Computed values

| Formula | Symmetry | Case | Method | Bond length r(C–Ge) in the defect centre [Å] |
|---|---|---|---|---|
| β-Ga2O3 | C2/m | C on O's site next to Ge on Ga's site, charge 0, at a 3-fold site of O and a 4-fold site of Ga, C1 symmetry | HSE06 at r2SCAN's lattice | 1.830 |